compound; symmetry; system; functional; distance between Be and its nearest N neighbour [Å]; Be–N stretching force constant for the nearest N atom [eV/Å²]; d(Be–N) for the 2nd–4th nearest N atoms [Å]; radial force constant k_r between Be and each of the 2nd to 4th closest neighbouring N atoms [eV/Å²]
wurtzite GaN; P63mc; Be on Ga's site, charge -1; GGA-PBEsol; 1.82; 1.9; 1.83; 1.7